Calculations on the reaction Sc(acac)3(g) + 6 Al(CH3CH(CH2)CH3)3(g) → Al3Sc(s) + 3 Al(CH3CH(CH2)CH3)2(acac)(g) + 6 CH3CH(CH3)CH3(g) + 6 CH3C(CH2)CH3(g) (acac: acetylacetonate) with r2SCAN+rVV10//rev-vdW-DF2 (remark: this method missed its lab check, putting depositions too far uphill) yield a reaction energy (electronic) of -2.02 eV, a ΔG_rxn (200 °C, each gas at 1 bar) of -7.77 eV, a ΔG_rxn (300 °C, each gas at 1 bar) of -8.91 eV and a ΔG_rxn (400 °C, each gas at 1 bar) of -10.02 eV.
Calculations on the reaction 2 Co(iPr-amd)2(g) + 9 Al(CH3)3(g) + 3/2 H2(g) → Co2Al9(s) + 10 CH3CHCH2(g) + 8 HCN(g) + 21 CH4(g) (iPr-amd: N,N'-diisopropylacetamidinate) with r2SCAN+rVV10//rev-vdW-DF2 (remark: this method missed its lab check, putting depositions too far uphill) yield a reaction energy (electronic) of 4.49 eV, a ΔG_rxn (200 °C, each gas at 1 bar) of -13.11 eV, a ΔG_rxn (300 °C, each gas at 1 bar) of -16.52 eV and a ΔG_rxn (400 °C, each gas at 1 bar) of -19.86 eV.